Relaxed structures from a DFT study of the Ta vacancy at the ⟨100⟩ edge dislocation in Ta (Im-3m)

They can include metastable forms and reference structures, such as a clean host or a free molecule. Learned potentials proposed many of the starting structures, and made any amorphous part.

The defect in the dipole's cell (Ta407), relaxed in PBEsol with the first 200 atoms held:
407
Lattice="28.0768 0 0 0.112 27.8346 2.3206 0 0 9.2825" pbc="T T T"
Ta 26.24 0.953 2.319
Ta 1.74 1.215 2.318
Ta 12.309 1.242 2.318
Ta 5.327 1.472 2.318
Ta 8.729 1.502 2.318
Ta 17.715 3.101 2.318
Ta 21.093 3.052 2.319
Ta 24.468 3.122 2.318
Ta 14.313 3.249 2.318
Ta 27.883 3.274 2.318
Ta 3.347 3.497 2.319
Ta 10.697 3.538 2.317
Ta 7.019 3.828 2.317
Ta 16.106 5.436 2.319
Ta 19.435 5.353 2.319
Ta 22.764 5.365 2.319
Ta 26.097 5.458 2.318
Ta 1.37 5.593 2.318
Ta 12.763 5.572 2.317
Ta 4.778 5.749 2.321
Ta 9.258 5.774 2.313
Ta 17.836 7.697 2.318
Ta 21.106 7.659 2.319
Ta 24.381 7.711 2.319
Ta 14.589 7.81 2.318
Ta 27.636 7.831 2.318
Ta 2.739 8.019 2.319
Ta 11.427 8.005 2.315
Ta 5.71 8.284 2.317
Ta 8.484 8.375 2.315
Ta 0.963 10.323 2.319
Ta 4.005 10.595 2.318
Ta 10.188 10.617 2.316
Ta 7.082 10.804 2.316
Ta 2.404 12.882 2.318
Ta 5.515 13.109 2.318
Ta 8.672 13.114 2.316
Ta 3.933 15.4 2.317
Ta 7.101 15.495 2.317
Ta 5.497 17.825 2.317
Ta 3.844 20.124 2.318
Ta 7.118 20.176 2.318
Ta 5.461 22.47 2.318
Ta 3.756 24.713 2.319
Ta 7.131 24.783 2.318
Ta 1.984 26.882 2.318
Ta 5.442 27.041 2.318
Ta 8.841 27.06 2.318
Ta 28.016 1.079 4.639
Ta 3.553 1.359 4.638
Ta 10.469 1.425 4.638
Ta 7.043 1.525 4.638
Ta 19.401 3.06 4.639
Ta 22.783 3.075 4.639
Ta 16.023 3.164 4.639
Ta 26.164 3.188 4.639
Ta 1.551 3.376 4.639
Ta 12.562 3.352 4.638
Ta 5.207 3.688 4.639
Ta 8.789 3.801 4.638
Ta 21.1 5.344 4.639
Ta 17.769 5.387 4.64
Ta 24.431 5.407 4.639
Ta 14.436 5.5 4.639
Ta 27.765 5.52 4.638
Ta 11.097 5.629 4.637
Ta 3.053 5.663 4.64
Ta 6.778 5.936 4.645
Ta 16.206 7.748 4.639
Ta 19.47 7.666 4.639
Ta 22.744 7.674 4.64
Ta 26.014 7.767 4.639
Ta 1.161 7.909 4.639
Ta 12.992 7.902 4.637
Ta 4.266 8.111 4.638
Ta 9.918 8.076 4.635
Ta 7.119 8.6 4.637
Ta 27.495 10.216 4.64
Ta 2.487 10.444 4.639
Ta 11.692 10.442 4.636
Ta 5.509 10.768 4.638
Ta 8.679 10.779 4.637
Ta 0.867 12.76 4.639
Ta 3.943 13.016 4.638
Ta 10.246 13.026 4.637
Ta 7.096 13.143 4.637
Ta 2.367 15.309 4.639
Ta 5.514 15.464 4.637
Ta 8.687 15.472 4.638
Ta 3.894 17.779 4.637
Ta 7.109 17.841 4.638
Ta 5.48 20.161 4.638
Ta 3.793 22.427 4.64
Ta 7.124 22.491 4.639
Ta 2.06 24.647 4.64
Ta 5.441 24.76 4.639
Ta 8.823 24.775 4.639
Ta 3.726 26.98 4.638
Ta 10.546 27.007 4.639
Ta 7.143 27.07 4.639
Ta 26.24 0.953 6.96
Ta 1.74 1.215 6.959
Ta 12.309 1.242 6.959
Ta 5.327 1.472 6.959
Ta 8.729 1.501 6.959
Ta 17.715 3.101 6.96
Ta 21.093 3.052 6.96
Ta 24.468 3.122 6.959
Ta 14.313 3.249 6.96
Ta 27.883 3.274 6.959
Ta 3.347 3.497 6.96
Ta 10.697 3.538 6.958
Ta 7.019 3.828 6.959
Ta 16.106 5.436 6.96
Ta 19.435 5.353 6.96
Ta 22.764 5.365 6.96
Ta 26.097 5.458 6.959
Ta 1.37 5.593 6.959
Ta 12.763 5.572 6.958
Ta 4.778 5.749 6.962
Ta 9.258 5.774 6.954
Ta 17.836 7.697 6.96
Ta 21.106 7.659 6.961
Ta 24.381 7.711 6.96
Ta 14.589 7.81 6.959
Ta 27.636 7.831 6.959
Ta 2.739 8.019 6.96
Ta 11.427 8.005 6.956
Ta 5.71 8.284 6.958
Ta 8.484 8.375 6.956
Ta 0.963 10.323 6.96
Ta 4.005 10.595 6.959
Ta 10.188 10.617 6.957
Ta 7.082 10.804 6.958
Ta 2.404 12.882 6.959
Ta 5.515 13.109 6.959
Ta 8.672 13.114 6.957
Ta 3.933 15.4 6.958
Ta 7.101 15.495 6.958
Ta 5.497 17.825 6.958
Ta 3.844 20.124 6.959
Ta 7.118 20.176 6.959
Ta 5.461 22.47 6.96
Ta 3.756 24.713 6.96
Ta 7.131 24.783 6.959
Ta 1.984 26.882 6.959
Ta 5.442 27.041 6.959
Ta 8.841 27.06 6.96
Ta 28.016 1.079 9.28
Ta 3.553 1.359 9.279
Ta 10.469 1.425 9.279
Ta 7.043 1.525 9.279
Ta 19.401 3.06 9.28
Ta 22.783 3.075 9.28
Ta 16.023 3.164 9.28
Ta 26.164 3.188 9.28
Ta 1.551 3.376 9.28
Ta 12.562 3.352 9.279
Ta 5.206 3.688 9.28
Ta 8.789 3.801 9.279
Ta 21.1 5.343 9.28
Ta 17.769 5.387 9.281
Ta 24.431 5.407 9.279
Ta 14.436 5.5 9.28
Ta 27.765 5.52 9.279
Ta 11.097 5.629 9.277
Ta 3.053 5.663 9.281
Ta 6.778 5.936 9.285
Ta 16.206 7.748 9.28
Ta 19.47 7.666 9.28
Ta 22.744 7.674 9.281
Ta 26.014 7.767 9.28
Ta 1.161 7.909 9.28
Ta 12.992 7.902 9.277
Ta 4.266 8.111 9.279
Ta 9.918 8.076 9.276
Ta 7.119 8.6 9.277
Ta 27.495 10.216 9.28
Ta 2.487 10.444 9.28
Ta 11.692 10.442 9.277
Ta 5.509 10.768 9.279
Ta 8.679 10.779 9.277
Ta 0.867 12.76 9.28
Ta 3.943 13.016 9.279
Ta 10.246 13.026 9.278
Ta 7.096 13.143 9.278
Ta 2.367 15.309 9.279
Ta 5.514 15.464 9.278
Ta 8.687 15.472 9.279
Ta 3.894 17.779 9.278
Ta 7.109 17.841 9.278
Ta 5.48 20.161 9.279
Ta 3.793 22.427 9.28
Ta 7.125 22.491 9.279
Ta 2.06 24.647 9.28
Ta 5.441 24.76 9.28
Ta 8.823 24.775 9.28
Ta 3.726 26.98 9.279
Ta 10.546 27.007 9.279
Ta 7.143 27.07 9.279
Ta 19.378 0.76 2.312
Ta 22.781 0.791 2.318
Ta 15.966 0.897 2.31
Ta 19.502 10.009 2.319
Ta 22.728 10.014 2.32
Ta 16.317 10.13 2.317
Ta 25.922 10.132 2.32
Ta 13.213 10.326 2.317
Ta 21.121 12.348 2.319
Ta 24.29 12.447 2.319
Ta 17.962 12.45 2.319
Ta 27.402 12.649 2.319
Ta 14.861 12.67 2.317
Ta 11.79 12.898 2.317
Ta 19.548 14.758 2.319
Ta 22.692 14.75 2.319
Ta 16.489 15.023 2.319
Ta 25.804 14.969 2.319
Ta 0.813 15.201 2.318
Ta 13.401 15.221 2.318
Ta 10.272 15.41 2.318
Ta 21.068 17.099 2.32
Ta 24.161 17.265 2.318
Ta 18.218 17.473 2.318
Ta 27.237 17.515 2.318
Ta 15.083 17.551 2.32
Ta 2.297 17.708 2.317
Ta 11.919 17.718 2.319
Ta 8.723 17.829 2.319
Ta 22.38 19.62 2.317
Ta 25.453 19.814 2.318
Ta 0.576 19.997 2.319
Ta 13.64 20.016 2.32
Ta 16.854 19.987 2.321
Ta 10.389 20.133 2.318
Ta 19.698 21.47 2.318
Ta 23.391 22.067 2.318
Ta 26.843 22.228 2.319
Ta 15.388 22.315 2.319
Ta 2.124 22.372 2.319
Ta 12.108 22.39 2.318
Ta 8.789 22.481 2.317
Ta 17.791 24.016 2.318
Ta 21.222 23.951 2.32
Ta 24.87 24.317 2.317
Ta 0.337 24.557 2.318
Ta 13.855 24.616 2.318
Ta 10.507 24.735 2.318
Ta 19.491 26.273 2.319
Ta 22.899 26.345 2.318
Ta 16.015 26.471 2.319
Ta 26.485 26.618 2.319
Ta 12.258 26.937 2.317
Ta 20.918 19.28 4.435
Ta 17.679 0.822 4.639
Ta 21.077 0.759 4.639
Ta 24.496 0.856 4.64
Ta 14.182 1.043 4.639
Ta 21.114 9.999 4.639
Ta 17.902 10.051 4.636
Ta 24.331 10.062 4.64
Ta 14.75 10.216 4.636
Ta 19.537 12.368 4.641
Ta 22.712 12.38 4.64
Ta 16.394 12.534 4.635
Ta 25.853 12.539 4.639
Ta 13.322 12.774 4.634
Ta 21.137 14.692 4.63
Ta 17.976 14.812 4.639
Ta 24.262 14.846 4.633
Ta 14.936 15.117 4.623
Ta 27.341 15.086 4.639
Ta 11.849 15.325 4.635
Ta 22.655 17.113 4.631
Ta 25.693 17.407 4.628
Ta 16.591 17.457 4.604
Ta 0.712 17.62 4.639
Ta 13.511 17.652 4.624
Ta 10.334 17.786 4.641
Ta 23.875 19.708 4.63
Ta 18.356 19.836 4.564
Ta 27.039 19.92 4.637
Ta 15.267 19.963 4.634
Ta 2.206 20.063 4.639
Ta 12.027 20.088 4.637
Ta 8.756 20.164 4.639
Ta 25.156 22.143 4.633
Ta 17.166 22.215 4.597
Ta 0.454 22.305 4.638
Ta 13.782 22.335 4.646
Ta 10.452 22.448 4.641
Ta 19.489 23.973 4.628
Ta 23.038 24.151 4.635
Ta 26.668 24.449 4.637
Ta 15.688 24.466 4.613
Ta 12.197 24.675 4.645
Ta 21.175 26.291 4.641
Ta 17.781 26.358 4.625
Ta 24.68 26.476 4.638
Ta 0.208 26.753 4.637
Ta 14.087 26.765 4.63
Ta 19.529 17.019 4.701
Ta 21.527 21.844 4.768
Ta 19.378 0.76 6.967
Ta 22.78 0.791 6.962
Ta 15.965 0.897 6.969
Ta 19.503 10.002 6.961
Ta 22.728 10.015 6.961
Ta 16.314 10.122 6.958
Ta 25.919 10.134 6.961
Ta 13.213 10.326 6.958
Ta 21.123 12.338 6.961
Ta 17.953 12.424 6.96
Ta 24.291 12.449 6.961
Ta 14.854 12.654 6.959
Ta 27.398 12.652 6.96
Ta 11.795 12.904 6.958
Ta 19.552 14.721 6.961
Ta 22.701 14.745 6.959
Ta 16.436 14.95 6.96
Ta 25.801 14.969 6.96
Ta 0.808 15.202 6.959
Ta 13.398 15.222 6.96
Ta 10.282 15.412 6.959
Ta 21.146 17.053 6.96
Ta 18.008 17.237 6.961
Ta 24.165 17.275 6.959
Ta 27.224 17.519 6.96
Ta 15.051 17.554 6.961
Ta 2.293 17.707 6.958
Ta 11.937 17.726 6.96
Ta 8.729 17.827 6.959
Ta 19.751 19.469 6.961
Ta 22.422 19.577 6.96
Ta 25.447 19.82 6.959
Ta 16.829 19.872 6.961
Ta 0.575 19.994 6.96
Ta 13.662 20.037 6.961
Ta 10.4 20.131 6.959
Ta 18.979 22.052 6.962
Ta 23.494 22.059 6.959
Ta 26.849 22.227 6.959
Ta 15.465 22.281 6.96
Ta 2.122 22.37 6.96
Ta 12.128 22.398 6.959
Ta 8.793 22.479 6.958
Ta 21.207 24.02 6.96
Ta 17.539 24.274 6.961
Ta 24.898 24.342 6.96
Ta 0.34 24.555 6.959
Ta 13.927 24.594 6.959
Ta 10.514 24.736 6.96
Ta 19.48 26.332 6.96
Ta 22.908 26.359 6.96
Ta 15.943 26.569 6.96
Ta 26.491 26.619 6.96
Ta 12.285 26.924 6.958
Ta 21.528 21.842 9.15
Ta 19.532 17.017 9.22
Ta 17.673 0.807 9.281
Ta 21.083 0.75 9.281
Ta 24.494 0.852 9.281
Ta 14.197 1.024 9.28
Ta 21.114 9.998 9.283
Ta 17.901 10.051 9.282
Ta 24.331 10.062 9.283
Ta 14.75 10.216 9.282
Ta 19.537 12.368 9.279
Ta 22.712 12.38 9.282
Ta 16.394 12.536 9.284
Ta 25.854 12.538 9.281
Ta 13.321 12.775 9.283
Ta 21.138 14.691 9.29
Ta 17.977 14.813 9.282
Ta 24.263 14.845 9.287
Ta 14.936 15.117 9.296
Ta 27.341 15.086 9.281
Ta 11.848 15.325 9.284
Ta 22.655 17.112 9.289
Ta 25.693 17.407 9.291
Ta 16.591 17.458 9.318
Ta 0.713 17.619 9.279
Ta 13.511 17.652 9.296
Ta 10.333 17.786 9.279
Ta 23.877 19.708 9.288
Ta 27.039 19.92 9.281
Ta 15.268 19.964 9.288
Ta 2.207 20.064 9.28
Ta 12.025 20.088 9.282
Ta 8.756 20.164 9.278
Ta 25.156 22.144 9.286
Ta 17.165 22.215 9.325
Ta 0.454 22.305 9.282
Ta 13.781 22.335 9.273
Ta 10.452 22.448 9.277
Ta 19.49 23.973 9.293
Ta 23.037 24.151 9.284
Ta 26.669 24.449 9.282
Ta 15.688 24.466 9.308
Ta 12.197 24.675 9.272
Ta 21.176 26.291 9.278
Ta 17.781 26.359 9.296
Ta 24.681 26.477 9.282
Ta 0.208 26.753 9.281
Ta 14.087 26.766 9.288
Ta 18.356 19.838 9.361
Ta 20.917 19.278 9.485

The defect in the dipole's cell (Ta407), relaxed in PBEsol with the first 198 atoms held:
407
Lattice="28.0768 0 0 0.112 27.8346 2.3206 0 0 9.2825" pbc="T T T"
Ta 1.74 1.215 2.318
Ta 12.309 1.242 2.318
Ta 5.327 1.472 2.318
Ta 8.729 1.502 2.318
Ta 17.715 3.101 2.318
Ta 21.093 3.052 2.319
Ta 24.468 3.122 2.318
Ta 14.313 3.249 2.318
Ta 27.883 3.274 2.318
Ta 3.347 3.497 2.319
Ta 10.697 3.538 2.317
Ta 7.019 3.828 2.317
Ta 16.106 5.436 2.319
Ta 19.435 5.353 2.319
Ta 22.764 5.365 2.319
Ta 26.097 5.458 2.318
Ta 1.37 5.593 2.318
Ta 12.763 5.572 2.317
Ta 4.778 5.749 2.321
Ta 9.258 5.774 2.313
Ta 17.836 7.697 2.318
Ta 21.106 7.659 2.319
Ta 24.381 7.711 2.319
Ta 14.589 7.81 2.318
Ta 27.636 7.831 2.318
Ta 2.739 8.019 2.319
Ta 11.427 8.005 2.315
Ta 5.71 8.284 2.317
Ta 8.484 8.375 2.315
Ta 0.963 10.323 2.319
Ta 13.211 10.316 2.317
Ta 4.005 10.595 2.318
Ta 10.188 10.617 2.316
Ta 7.082 10.804 2.316
Ta 5.515 13.109 2.318
Ta 8.672 13.114 2.316
Ta 3.933 15.4 2.317
Ta 10.266 15.406 2.318
Ta 7.101 15.495 2.317
Ta 5.497 17.825 2.317
Ta 8.721 17.83 2.318
Ta 7.118 20.176 2.318
Ta 5.461 22.47 2.318
Ta 8.789 22.482 2.318
Ta 3.756 24.713 2.319
Ta 10.51 24.734 2.319
Ta 7.131 24.783 2.318
Ta 1.984 26.882 2.318
Ta 12.273 26.921 2.318
Ta 5.442 27.041 2.318
Ta 8.841 27.06 2.318
Ta 14.161 1.058 4.639
Ta 28.016 1.079 4.639
Ta 3.553 1.359 4.638
Ta 10.469 1.425 4.638
Ta 7.043 1.525 4.638
Ta 19.401 3.06 4.639
Ta 22.783 3.075 4.639
Ta 16.023 3.164 4.639
Ta 26.164 3.188 4.639
Ta 1.551 3.376 4.639
Ta 12.562 3.352 4.638
Ta 5.207 3.688 4.639
Ta 8.789 3.801 4.638
Ta 21.1 5.344 4.639
Ta 17.769 5.387 4.64
Ta 24.431 5.407 4.639
Ta 14.436 5.5 4.639
Ta 27.765 5.52 4.638
Ta 11.097 5.629 4.637
Ta 3.053 5.663 4.64
Ta 6.778 5.936 4.645
Ta 16.206 7.748 4.639
Ta 19.47 7.666 4.639
Ta 22.744 7.674 4.64
Ta 26.014 7.767 4.639
Ta 1.161 7.909 4.639
Ta 12.992 7.902 4.637
Ta 4.266 8.111 4.638
Ta 9.918 8.076 4.635
Ta 7.119 8.6 4.637
Ta 2.487 10.444 4.639
Ta 11.692 10.442 4.636
Ta 5.509 10.768 4.638
Ta 8.679 10.779 4.637
Ta 3.943 13.016 4.638
Ta 10.246 13.026 4.637
Ta 7.096 13.143 4.637
Ta 5.514 15.464 4.637
Ta 8.687 15.472 4.638
Ta 7.109 17.841 4.638
Ta 5.48 20.161 4.638
Ta 8.754 20.169 4.639
Ta 7.124 22.491 4.639
Ta 5.441 24.76 4.639
Ta 8.823 24.775 4.639
Ta 3.726 26.98 4.638
Ta 10.546 27.007 4.639
Ta 7.143 27.07 4.639
Ta 1.74 1.215 6.959
Ta 12.309 1.242 6.959
Ta 5.327 1.472 6.959
Ta 8.729 1.501 6.959
Ta 17.715 3.101 6.96
Ta 21.093 3.052 6.96
Ta 24.468 3.122 6.959
Ta 14.313 3.249 6.96
Ta 27.883 3.274 6.959
Ta 3.347 3.497 6.96
Ta 10.697 3.538 6.958
Ta 7.019 3.828 6.959
Ta 16.106 5.436 6.96
Ta 19.435 5.353 6.96
Ta 22.764 5.365 6.96
Ta 26.097 5.458 6.959
Ta 1.37 5.593 6.959
Ta 12.763 5.572 6.958
Ta 4.778 5.749 6.962
Ta 9.258 5.774 6.954
Ta 17.836 7.697 6.96
Ta 21.106 7.659 6.961
Ta 24.381 7.711 6.96
Ta 14.589 7.81 6.959
Ta 27.636 7.831 6.959
Ta 2.739 8.019 6.96
Ta 11.427 8.005 6.956
Ta 5.71 8.284 6.958
Ta 8.484 8.375 6.956
Ta 0.963 10.323 6.96
Ta 13.211 10.316 6.958
Ta 4.005 10.595 6.959
Ta 10.188 10.617 6.957
Ta 7.082 10.804 6.958
Ta 5.515 13.109 6.959
Ta 8.672 13.114 6.957
Ta 3.933 15.4 6.958
Ta 10.266 15.406 6.959
Ta 7.101 15.495 6.958
Ta 5.497 17.825 6.958
Ta 8.721 17.83 6.959
Ta 7.118 20.176 6.959
Ta 5.461 22.47 6.96
Ta 8.789 22.482 6.959
Ta 3.756 24.713 6.96
Ta 10.51 24.734 6.96
Ta 7.131 24.783 6.959
Ta 1.984 26.882 6.959
Ta 12.273 26.921 6.959
Ta 5.442 27.041 6.959
Ta 8.841 27.06 6.96
Ta 14.162 1.058 9.28
Ta 28.016 1.079 9.28
Ta 3.553 1.359 9.279
Ta 10.469 1.425 9.279
Ta 7.043 1.525 9.279
Ta 19.401 3.06 9.28
Ta 22.783 3.075 9.28
Ta 16.023 3.164 9.28
Ta 26.164 3.188 9.28
Ta 1.551 3.376 9.28
Ta 12.562 3.352 9.279
Ta 5.206 3.688 9.28
Ta 8.789 3.801 9.279
Ta 21.1 5.343 9.28
Ta 17.769 5.387 9.281
Ta 24.431 5.407 9.279
Ta 14.436 5.5 9.28
Ta 27.765 5.52 9.279
Ta 11.097 5.629 9.277
Ta 3.053 5.663 9.281
Ta 6.778 5.936 9.285
Ta 16.206 7.748 9.28
Ta 19.47 7.666 9.28
Ta 22.744 7.674 9.281
Ta 26.014 7.767 9.28
Ta 1.161 7.909 9.28
Ta 12.992 7.902 9.277
Ta 4.266 8.111 9.279
Ta 9.918 8.076 9.276
Ta 7.119 8.6 9.277
Ta 2.487 10.444 9.28
Ta 11.692 10.442 9.277
Ta 5.509 10.768 9.279
Ta 8.679 10.779 9.277
Ta 3.943 13.016 9.279
Ta 10.246 13.026 9.278
Ta 7.096 13.143 9.278
Ta 5.514 15.464 9.278
Ta 8.687 15.472 9.279
Ta 7.109 17.841 9.278
Ta 5.48 20.161 9.279
Ta 8.754 20.169 9.28
Ta 7.125 22.491 9.279
Ta 5.441 24.76 9.28
Ta 8.823 24.775 9.28
Ta 3.726 26.98 9.279
Ta 10.546 27.007 9.279
Ta 7.143 27.07 9.279
Ta 19.822 19.42 2.134
Ta 22.409 19.613 2.196
Ta 19.385 0.773 2.318
Ta 22.783 0.792 2.319
Ta 15.951 0.911 2.319
Ta 26.235 0.948 2.319
Ta 19.507 10.01 2.316
Ta 22.728 10.017 2.317
Ta 16.317 10.119 2.316
Ta 25.921 10.134 2.318
Ta 17.96 12.434 2.318
Ta 21.126 12.352 2.32
Ta 24.291 12.453 2.317
Ta 14.855 12.642 2.317
Ta 27.396 12.656 2.316
Ta 2.398 12.888 2.318
Ta 11.79 12.894 2.317
Ta 19.547 14.723 2.309
Ta 22.713 14.743 2.311
Ta 16.452 14.951 2.31
Ta 25.793 14.984 2.308
Ta 0.797 15.208 2.317
Ta 13.386 15.207 2.318
Ta 18.075 17.224 2.295
Ta 24.152 17.293 2.287
Ta 15.038 17.526 2.311
Ta 27.214 17.532 2.307
Ta 2.288 17.706 2.32
Ta 11.916 17.72 2.321
Ta 16.843 19.818 2.323
Ta 25.424 19.835 2.32
Ta 0.574 19.999 2.318
Ta 13.652 20.022 2.319
Ta 3.839 20.119 2.319
Ta 10.393 20.138 2.318
Ta 23.417 22.074 2.28
Ta 15.486 22.247 2.312
Ta 26.848 22.229 2.32
Ta 2.124 22.371 2.321
Ta 12.129 22.397 2.318
Ta 21.193 23.991 2.305
Ta 17.569 24.255 2.312
Ta 24.866 24.323 2.293
Ta 0.34 24.558 2.322
Ta 13.928 24.58 2.318
Ta 19.496 26.319 2.316
Ta 22.891 26.343 2.307
Ta 15.932 26.573 2.317
Ta 26.475 26.611 2.313
Ta 21.149 17.003 2.377
Ta 19.036 21.974 2.379
Ta 17.677 0.824 4.641
Ta 21.084 0.758 4.644
Ta 24.494 0.85 4.646
Ta 17.903 10.049 4.639
Ta 21.117 9.991 4.641
Ta 24.332 10.064 4.641
Ta 14.753 10.213 4.638
Ta 27.492 10.227 4.64
Ta 19.539 12.357 4.64
Ta 22.713 12.371 4.641
Ta 16.4 12.527 4.639
Ta 25.851 12.547 4.639
Ta 0.856 12.774 4.639
Ta 13.322 12.767 4.639
Ta 21.13 14.697 4.64
Ta 17.989 14.812 4.641
Ta 24.27 14.841 4.639
Ta 14.926 15.087 4.64
Ta 27.329 15.097 4.639
Ta 2.351 15.315 4.638
Ta 11.838 15.321 4.639
Ta 19.54 17.075 4.641
Ta 22.71 17.112 4.639
Ta 16.571 17.406 4.641
Ta 25.68 17.429 4.639
Ta 0.691 17.626 4.639
Ta 13.499 17.633 4.64
Ta 3.885 17.777 4.637
Ta 10.328 17.79 4.639
Ta 21.048 19.333 4.641
Ta 18.355 19.732 4.642
Ta 23.865 19.752 4.639
Ta 15.259 19.934 4.642
Ta 27.023 19.934 4.638
Ta 2.195 20.06 4.639
Ta 12.031 20.085 4.639
Ta 21.522 21.964 4.636
Ta 17.15 22.177 4.641
Ta 25.144 22.164 4.639
Ta 0.445 22.307 4.639
Ta 13.807 22.328 4.639
Ta 3.788 22.423 4.639
Ta 10.462 22.447 4.638
Ta 19.452 24.043 4.639
Ta 23.044 24.166 4.64
Ta 15.691 24.469 4.64
Ta 26.65 24.452 4.639
Ta 2.056 24.644 4.639
Ta 12.209 24.667 4.639
Ta 21.188 26.319 4.64
Ta 17.757 26.403 4.64
Ta 24.67 26.473 4.64
Ta 0.198 26.75 4.639
Ta 14.074 26.766 4.639
Ta 21.151 17.003 6.903
Ta 19.038 21.973 6.905
Ta 19.38 0.768 6.96
Ta 22.787 0.785 6.96
Ta 15.95 0.909 6.96
Ta 26.23 0.943 6.96
Ta 19.507 10.01 6.963
Ta 22.727 10.017 6.963
Ta 16.316 10.119 6.96
Ta 25.921 10.135 6.962
Ta 17.961 12.434 6.962
Ta 21.125 12.352 6.961
Ta 24.291 12.452 6.963
Ta 14.856 12.643 6.96
Ta 27.396 12.655 6.962
Ta 2.398 12.888 6.959
Ta 11.789 12.894 6.958
Ta 19.548 14.723 6.972
Ta 22.714 14.743 6.967
Ta 16.452 14.952 6.97
Ta 25.794 14.983 6.971
Ta 0.797 15.208 6.962
Ta 13.386 15.207 6.96
Ta 18.075 17.224 6.986
Ta 24.152 17.293 6.991
Ta 15.038 17.527 6.97
Ta 27.214 17.531 6.971
Ta 2.288 17.706 6.956
Ta 11.916 17.72 6.959
Ta 16.845 19.819 6.961
Ta 25.425 19.835 6.957
Ta 0.573 19.998 6.959
Ta 13.652 20.022 6.961
Ta 3.839 20.118 6.958
Ta 10.393 20.138 6.959
Ta 23.417 22.074 6.997
Ta 15.485 22.247 6.968
Ta 26.848 22.23 6.959
Ta 2.124 22.371 6.958
Ta 12.13 22.397 6.959
Ta 21.194 23.991 6.974
Ta 17.569 24.255 6.968
Ta 24.865 24.323 6.984
Ta 0.34 24.558 6.956
Ta 13.928 24.58 6.96
Ta 19.497 26.319 6.963
Ta 22.892 26.343 6.972
Ta 15.933 26.573 6.962
Ta 26.475 26.611 6.966
Ta 22.408 19.613 7.083
Ta 19.821 19.419 7.152
Ta 17.678 0.824 9.278
Ta 21.084 0.757 9.276
Ta 24.494 0.85 9.276
Ta 21.118 9.999 9.282
Ta 17.903 10.05 9.28
Ta 24.331 10.067 9.282
Ta 14.751 10.211 9.28
Ta 27.492 10.226 9.281
Ta 19.542 12.376 9.282
Ta 22.709 12.393 9.282
Ta 16.4 12.529 9.28
Ta 25.849 12.553 9.281
Ta 0.863 12.768 9.28
Ta 13.315 12.761 9.279
Ta 21.133 14.739 9.281
Ta 18.011 14.839 9.281
Ta 24.236 14.885 9.28
Ta 14.918 15.08 9.28
Ta 27.332 15.094 9.281
Ta 2.358 15.313 9.279
Ta 11.832 15.32 9.28
Ta 19.666 17.2 9.282
Ta 22.553 17.287 9.281
Ta 16.568 17.379 9.282
Ta 25.665 17.409 9.28
Ta 0.712 17.621 9.28
Ta 13.482 17.628 9.281
Ta 3.889 17.778 9.278
Ta 10.325 17.792 9.28
Ta 18.34 19.745 9.285
Ta 23.9 19.784 9.279
Ta 15.248 19.924 9.283
Ta 27.048 19.915 9.28
Ta 2.204 20.062 9.28
Ta 12.029 20.088 9.28
Ta 21.137 21.525 9.278
Ta 17.195 22.172 9.281
Ta 25.201 22.169 9.28
Ta 0.462 22.302 9.281
Ta 13.806 22.328 9.281
Ta 3.791 22.424 9.281
Ta 10.461 22.449 9.279
Ta 19.465 23.974 9.28
Ta 22.896 24.011 9.281
Ta 15.699 24.454 9.28
Ta 26.701 24.46 9.281
Ta 2.061 24.644 9.28
Ta 12.211 24.669 9.28
Ta 21.185 26.273 9.281
Ta 17.763 26.392 9.281
Ta 24.64 26.425 9.281
Ta 0.214 26.758 9.28
Ta 14.074 26.766 9.28
